Simulation summary

When a Ga atom (neighbours O at 1.84, 1.86, 1.86 and 1.86 Å; nearest metal Ga at 3.08 Å; 4.13 Å from the defect) at an O vacancy holding one H (charge 0; as H on metal; the missing O was bonded to 3 Ga; nearest metals Ga at 1.7 Å, Ga at 1.9 Å, Ga at 2.1 Å, Ga at 2.8 Å and Ga at 3.1 Å) in amorphous Ga₂O₃ (a-Ga₂O₃) is calculated with HSE06 on r²SCAN geometries (remark: not checked against measurements; a learned potential made the glass; this method's Ga and In couplings were 30 to 70% too small in two measured radicals; the isotropic part lacks core polarization; this form is never the stable one in HSE06), the ⁶⁹Ga Fermi-contact hyperfine constant is 210 MHz, the smallest-magnitude principal value of the ⁶⁹Ga hyperfine tensor is 203 MHz, the ⁶⁹Ga hyperfine tensor eigenvalue of second-largest magnitude is 204 MHz and the largest-magnitude ⁶⁹Ga A-tensor principal component is 223 MHz.